{"compound": "AgZnGaS₃", "space_group": "Cm", "method": "r²SCAN", "average net Bader charge per Ag atom [e]": 0.43, "average net Bader charge per Zn atom [e]": 0.97, "average net Bader charge per Ga atom [e]": 1.33, "average net Bader charge per S atom [e]": -0.91}
{"compound": "GaZrTe", "space_group": "P4/nmm", "method": "r²SCAN", "elastic stiffness C11 [GPa]": 156, "elastic stiffness C12 [GPa]": 75.0, "elastic stiffness C13 [GPa]": 55.2, "elastic stiffness C33 [GPa]": 118, "elastic stiffness C44 [GPa]": 63.3, "elastic stiffness C66 [GPa]": 96.4}
{"compound": "RbAgAuBr6", "space_group": "P1", "method": "r2SCAN+rVV10", "site-resolved magnetic moment (Ag) [Bohr magnetons]": 0.29}
{"compound": "CaLaSe2", "space_group": "I41/amd", "method": "r2SCAN+rVV10", "3d-projected local density of states at the Fermi level per eV per calcium atom": 0.25, "5d-projected local density of states at the Fermi level per eV per lanthanum atom": 1.00, "4f-projected local density of states at the Fermi level per eV per lanthanum atom": 0.15, "4p-projected local density of states at the Fermi level per eV per selenium atom": 0.048}